Calculations on interstitial C near the interface of SiO2 on the polar faces of 4H-SiC (model 3) (3.6 Å into the 4H-SiC from interface 2, the C face, (000-1), of 4H-SiC against SiO2, bonded to 1 C + 3 Si at charge +2, bonded to 1 C + 3 Si at charge -2) with HISS (remark: one site in one model; includes a wider rearrangement of the stack; its depth differs with its charge; the same calculation in HSE06 missed its lab check) yield a defect level (0/-1) above E_V of 4H-SiC of 1.91 eV.